When interstitial Cl in Ta₂C (tantalum hemicarbide) (space group P3̄m1) (a further low-energy position, kick-out configuration with Cl in place of C and host C off its regular sites, Cl neighboring 6 Ta and lying 0.01 Å off the closest ideal C site) is calculated with r2SCAN (remark: not checked against measurements; the lowest interstitial has a host atom off its site, which may take a high barrier to reach), the energy relative to r2SCAN's most stable site (Cl next to 6 Ta, host C displaced off the lattice sites), without zero-point energy is 0.03 eV.